Computed values

cubic Sr2HfPbO6 [Fm-3m, No. 225], pressurized to 1.5 GPa
functional: DFT (PBEsol)
volume: 14 Å³/atom